We ran WC on NbGa3 (space group I4/mmm) and found that its electronic density of states near the Fermi level (within about 0.2 eV) is 0.158 states/eV per atom and its average band velocity magnitude at E$_{F}$ is 3.488 10⁵ m/s.

When half-Heusler LiCdP (space group F$\bar{4}$3m) is calculated with DFT-PBEsol, the volume per atom is 18.4 A^3/atom.